Eu4NiPt3 [Pmm2] by DFT-r2SCAN => ΔHf -0.8 eV/atom
Cs₂SnBiAs [C2/m, monoclinic] by DFT-r2SCAN => ΔHf -0.5 eV/atom
RbMn₂AlO₆ [P3̄1m, trigonal] by r2SCAN+rVV10 => ΔHf -2.4 eV/atom
BaIn2Po4 [Cccm] by DFT-r2SCAN => ΔHf -0.8 eV/atom
K₂PtC₂ [P3̄m1, trigonal] by r2SCAN+rVV10 => ΔHf -0.1 eV/atom
InCl3 [R-3c], no spin by DFT-r2SCAN => ΔHf -1.3 eV/atom; vs observed: InCl3 (C2/m): formation enthalpy -128.4 kcal/mol (298 K)
CsNaSc₂S₄ [R3̄m, rhombohedral] by r2SCAN+rVV10 => ΔHf -2.0 eV/atom
TmMg₃TlPb₃ [P6₃/mmc, hexagonal] by DFT-r2SCAN => ΔHf -0.2 eV/atom
(NHCl₂)(Cl₂) [P1̄, triclinic] by r2SCAN+D4 => ΔHf 0.0 eV/atom
Gd₃Ag₇In₂ [I4/mmm, tetragonal] by DFT-r2SCAN => ΔHf -0.3 eV/atom
Ca₄VO₅ [R3̄m, rhombohedral] by DFT-r2SCAN => ΔHf -3.0 eV/atom
Mn₃VPN₅ [P2₁, monoclinic] by DFT-r2SCAN => ΔHf -0.7 eV/atom
Ac₃Pt₄Ge₄ [Immm, orthorhombic] by DFT-r2SCAN => ΔHf -1.1 eV/atom
Bi₄CuCoO₈ [P2/c, monoclinic] by DFT-r2SCAN => ΔHf -1.2 eV/atom
ErIr2Si2 [P4/nmm] by DFT-PBE => ΔHf -1.0 eV/atom
L12 Ni₃Ge by DFT-r2SCAN => ΔHf -0.2 eV/atom; vs observed: formation enthalpy -117 kJ/mol
KSbTeO₆ [Imma, orthorhombic] by DFT-r2SCAN => ΔHf -1.5 eV/atom
BaPdF6 [R-3m] by r2SCAN+rVV10 => ΔHf -2.7 eV/atom
LiVO2 [Cm] by DFT-PBE => ΔHf -2.3 eV/atom
Zr2FeNi3 [R-3m] by DFT-r2SCAN => ΔHf -0.3 eV/atom
LaPt₂Be [Cmcm, orthorhombic] by DFT-r2SCAN => ΔHf -1.1 eV/atom
ZrFeBe₂ [R3̄m, rhombohedral], spin-restricted by DFT-r2SCAN => ΔHf 0.0 eV/atom
Ni₃Co₃O₈ [Pmm2, orthorhombic] by r2SCAN+U => ΔHf -1.1 eV/atom
Cs₄CuAuSb₂ [C2/m, monoclinic] by r2SCAN+rVV10 => ΔHf -0.5 eV/atom
ZrSnF₆ [Cmme, orthorhombic] by r2SCAN+rVV10 => ΔHf -3.5 eV/atom
AgAuS [I4₁/amd, tetragonal] by DFT-r2SCAN => ΔHf -0.1 eV/atom
RbCrHfF₇ [Amm2, orthorhombic] by r2SCAN+U => ΔHf -3.5 eV/atom
Na2LiBO3 [P21/m] by DFT-r2SCAN => ΔHf -2.2 eV/atom
ScMoI₂Br₄ [Pmma, orthorhombic] by r2SCAN+rVV10 => ΔHf -1.2 eV/atom
CaZrGeO₅ [C2/c, monoclinic] by DFT-PBE => ΔHf -2.7 eV/atom
NbTl₇Se₂ [P6̄m2, hexagonal] by DFT-r2SCAN => ΔHf -0.3 eV/atom
NbI₃ [C2/m, monoclinic] by r2SCAN+rVV10 => ΔHf -0.6 eV/atom